Simulation summary

When a (100)-oriented SnRh<sub>2</sub>Ti surface [I4/mmm, tetragonal] (film 6.1 angstroms in thickness) is calculated with HSE, the electron work function is 4.22 eV.

When a (010)-oriented MoW<sub>3</sub>Nb surface [Fmm2, orthorhombic] (film 4.5 angstroms in thickness) is calculated with GGA-PBEsol, the electron work function is 4.65 eV.

We ran PBEsol+SOC on a (10-10)-oriented NiCo<sub>5</sub>Fe<sub>6</sub> surface [P-3m1, trigonal] (film 3.4 angstroms in thickness) and found that its electron work function is 4.37 eV.

We ran HSE03 on a (100)-oriented Ni<sub>2</sub>ScP<sub>2</sub> surface [I4/mmm, tetragonal] (film 3.7 angstroms in thickness) and found that its electron work function is 4.11 eV.

We ran HSE on a film, in (11-20) orientation, of PdPt<sub>2</sub>Te<sub>6</sub> (~10 Å thick ({10-10} of the parent hexagonal lattice)) and found that its electron work function is 5.03 eV.

We ran r²SCAN on a (10-10)-oriented IrRu<sub>2</sub>Sc<sub>3</sub> surface [P-3m1, trigonal] (film 7.8 angstroms in thickness) and found that its electron work function is 3.70 eV.

When a (010)-oriented Cu<sub>5</sub>Pd<sub>4</sub> surface [Immm, orthorhombic] (film 8.0 angstroms in thickness) is calculated with HISS, the electron work function is 4.69 eV.

When a film, in (100) orientation, of ZnNiRh<sub>4</sub> (≈13-Å-thick layer with the outermost Ni substituted by Fe, indices in the ordered crystal's lattice basis) is calculated with HSE12s (remark: doubtful), the electron work function is 4.63 eV.

When the (11-20) surface of SnGe3 [R-3] (10.3 Å film) is calculated with r2SCAN+SOC, the electron work function is 4.68 eV.

We ran HSE on a film, in (110) orientation, of Mn<sub>3</sub>Ta<sub>2</sub>Hf (ca. 9 Å thick, outermost manganese exchanged for iron) (remark: doubtful) and found that its electron work function is 4.49 eV.

When a (100) film of Pd4AgSn (about 8 Å thick (on the ordered crystal's own axes)) is calculated with GGA-PBEsol, the electron work function is 4.57 eV.

When a sheet of TaTe2 [R3m] (1 layer) is calculated with HSE06+D3(BJ), the electron work function is 5.05 eV.

When a (110)-oriented Zn<sub>4</sub>NiZr<sub>5</sub> surface [P4/mmm, tetragonal] (film 9.2 angstroms in thickness) is calculated with GGA-PBEsol, the electron work function is 4.05 eV.

We ran GGA-PBEsol on the (100) surface of Mn2Fe3Ni2 [C2/m] (9.9 Å film) (remark: not the ground state; doubtful) and found that its electron work function is 4.60 eV.

When a (110)-oriented orthorhombic PtGe surface (film 9.4 angstroms in thickness) is calculated with GGA-PBEsol, the electron work function is 4.76 eV.

When a (001)-oriented In<sub>4</sub>BaGe<sub>2</sub> surface [P4<sub>2</sub>/mnm, tetragonal] (film 4.5 angstroms in thickness) is calculated with r²SCAN (remark: doubtful), the electron work function is 3.56 eV.

We ran SG4 on a film, in (110) orientation, of AlIrRuTi (ca. 11 Å thick, outermost aluminum exchanged for thallium) and found that its electron work function is 4.23 eV.

When the (100) surface of SrPdNiGa5 [Imm2] (10.0 Å film) is calculated with HSE, the electron work function is 4.04 eV.

When a (110)-oriented CrNb<sub>3</sub> surface [Fm-3m, cubic] (film 9.0 angstroms in thickness) is calculated with SOGGA, the electron work function is 4.50 eV.

We ran HSE on a (100)-oriented Zn<sub>5</sub>Ti<sub>2</sub>Si surface [Pbam, orthorhombic] (film 8.2 angstroms in thickness) and found that its electron work function is 3.44 eV.

We ran r²SCAN on the (110) surface of Sc2Zr2Ag [I4/mmm] (6.7 Å film) and found that its electron work function is 3.30 eV.

We ran r²SCAN on the (001) surface of Co4Ni5 [I4/mmm] (5.2 Å film) and found that its electron work function is 4.68 eV.

We ran r²SCAN on the (10-10) surface of Sc2ZrO [P63/mmc] (8.2 Å film) and found that its electron work function is 2.89 eV.

When the (11-20) surface of Ti4SnN2O [P-6m2] (6.1 Å film) is calculated with GGA-PBEsol, the electron work function is 3.61 eV.

When a (110)-oriented Heusler InPt<sub>2</sub>Sc surface (film 4.6 angstroms in thickness) is calculated with r2SCAN+SOC, the electron work function is 4.04 eV.

We ran GGA-PBEsol on the (10-10) surface of Ca2VIr3 [P63/mmc] (14.2 Å film) and found that its electron work function is 3.21 eV.

When the (010) surface of Sc3Co2Si4 [C2/m] (3.9 Å film) is calculated with r²SCAN, the electron work function is 3.29 eV.

When a (100)-oriented In<sub>2</sub>Ti<sub>5</sub>Sb surface [I4/mmm, tetragonal] (film 6.2 angstroms in thickness) is calculated with GGA-PBEsol, the electron work function is 4.16 eV.

When a (100)-oriented IrNbSr surface [P4/nmm, tetragonal] (film 6.8 angstroms in thickness) is calculated with DFT-LDA, the electron work function is 2.63 eV.

When a 2D sheet of AuF<sub>2</sub> [Cmce, orthorhombic] (2-layer) is calculated with HSE06+D3(BJ) (remark: doubtful), the electron work function is 6.30 eV.

We ran DFT-LDA on the (110) surface of Ti3V2N4 [C2/m] (11.1 Å film) and found that its electron work function is 3.78 eV.

We ran GGA-PBEsol on a (110)-oriented InAgZr<sub>2</sub> surface [P4/mmm, tetragonal] (film 8.8 angstroms in thickness) and found that its electron work function is 3.91 eV.